Calculated properties

With rVV10, we obtain for a nanosheet of TiVPtSe$_{6}$ (Cm) (1L nanosheet) a net spin moment of 0.11 Bohr magnetons per atom.
With WC, we obtain for a Fe dopant on a Li site in ilmenite lithium niobate (1 out of 8) (remark: doubtful: it includes the strain energy of another functional's geometry) a ΔE$_{sub}$ of 3.64 eV.
With GGA-PBEsol, we obtain for a neutral In vacancy (site 1 of 5) in In5Al3Sb8 (Cm) (48-atom cell) (remark: doubtful: the moment doesn't fit the electron count, so bands are partly filled on this k-mesh) a total spin moment m$_{s}$ of the cell of 0.693 Bohr magnetons and a maximum spin magnetic moment on a single atom of 0.064 Bohr magnetons.
Calculations on a (100) slab of TaSiP (P4/nmm) (6.8 Å thick film) with r²SCAN yield a workfunction of 4.66 eV.
With PET-OMat-S (machine-learned potential), we obtain for Sr4Rh2Au2CN (I4/mmm) a transverse sound velocity v$_{t}$ of the polycrystalline aggregate of 2.106 km/s and a Debye temperature (elastic) of 246.4 K.
With HSE, we obtain for a neutral vacant Te site (site 5 of 6) in Ge$_{3}$BiGaTe$_{6}$ (Cm) (cell size N$_{atoms}$ = 33) a density of states within about 0.4 eV of the Fermi energy of 0.275 states/eV per atom.
Calculations on the neutral La self-interstitial in La$_{3}$GeSe$_{2}$ (Immm) (relative to the pure elements, supercell of 30 atoms) with SOGGA (remark: doubtful: it includes the strain energy of another functional's geometry) yield a ΔE$_{f}$ of 2.78 eV.
Calculations on Pt$_{5}$PdNi$_{6}$ (Immm) with PET-OMat-S (machine-learned potential) yield a B$_{0}$ of 206 GPa.
Calculations on a neutral O vacancy (site 3 of 8) in Mg3Zn5O8 (R3m) (48-atom cell, from the pure elements) with GGA-PBEsol yield a ΔE$_{f}$ of 6.06 eV.
Calculations on a (11-20) slab of CaCuAs (P-6m2) (6.1 Å thick film) with DFT-LDA (remark: doubtful: it includes the strain energy of another functional's geometry) yield an E$_{surf}$ of 1.21 J m-2.
Calculations on a neutral vacant Ga site (next to 6 Fe, 7 Ga and 1 Zr) in ZrFe$_{5}$Ga$_{7}$ (C2) (cell size N$_{atoms}$ = 26) with r²SCAN yield a density of states within about 0.4 eV of the Fermi energy of 0.474 states/eV per atom, a spin polarization near the Fermi level of -22.57 %, a total spin moment m$_{s}$ of the cell of 21.06 Bohr magnetons and a maximum spin magnetic moment on a single atom of 2.687 Bohr magnetons.
Calculations on a neutral Zn vacancy (site 3 of 4) in Mg3Zn4S7 (Cm) (42-atom cell) with r²SCAN yield an average outward relaxation of the first-neighbor shell around the defect of 0.046 Å and a maximum atomic displacement in the host lattice of 0.090 Å.
With BEEF-vdW, we obtain for N substituting for O in LuCu6O8 (I4/mmm) (1 in 16) a density of states within about 0.4 eV of the Fermi energy of 0.475 states/eV per atom.
With GGA-PBEsol, we obtain for Mn$_{3}$Rh (Pm-3m) a computed E$_{g}$ of 0.00 eV.
With HSE, we obtain for a (110) slab of ordered InSe$_{0.5}$S$_{0.5}$ (Pmn2$_{1}$) (7.6 Å thick film) (remark: doubtful: a label or description may not fit the structure that was computed) an E$_{surf}$ of 0.45 J m-2.
Calculations on InGa$_{3}$Al$_{2}$N$_{6}$ (C2) with HSE yield a formation energy of -0.73 eV/atom.